Calculated properties

formula & symmetry & method & Sc 3d partial density of states at the Fermi level per eV per Sc atom & Zr 4d partial density of states at the Fermi level per eV per Zr atom & Ag 4d partial density of states at the Fermi level per eV per Ag atom \\
\hline
ScZrAg$_{2}$ & P4mm, tetragonal & r2SCAN meta-GGA & 1.17 & 1.15 & 0.030 \\